Within sX-LDA, Ba4RhAsCl2 (P2/m) is found to have a calculated bandgap of 0.77 eV.
Cs₂BaCd₂Se₄ (#12) was studied in rev-vdW-DF2, where its calculated bandgap equals 1.30 eV.
Y2VCu3 (R-3m) (on the lattice of Y2VIr3) was studied in HSE12s, where its calculated bandgap equals 0.00 eV.
Within PBE0-1/3, Ba₄SiGeO₈ (#31) is found to have a calculated bandgap of 7.68 eV.